We ran HSE06 + spin-orbit coupling on CB electrons in scandium trifluoride (P6/mmm) and found that its max. power factor/τ (T = 300 K) is 20 ×10¹⁰ W/(m K² s), its max. power factor/τ (T = 600 K) is 41 ×10¹⁰ W/(m K² s) and its max. power factor/τ (T = 900 K) is 56 ×10¹⁰ W/(m K² s).